First-principles data

DFT-r2SCAN predicts that Co2Te3 (space group R-3c) has an EFG V_zz (Co) of 2.26 ×10²¹ V/m², a η_Q(Co) of 0.00, an abs(C_Q) for Co of 23.0 MHz, a highest-frequency Co NQR line of 4.93 MHz, an EFG V_zz (Te) of -17.5 ×10²¹ V/m² and a η_Q(Te) of 0.80.

DFT-r2SCAN gives Ge1 La1 (space group Cmcm) an EFG V_zz (La) of -3.38 ×10²¹ V/m², a η_Q(La) of 0.93, an abs(C_Q) for La of 16.8 MHz, a highest-frequency La NQR line of 3.27 MHz, an EFG V_zz (Ge) of -10.9 ×10²¹ V/m² and a η_Q(Ge) of 0.47.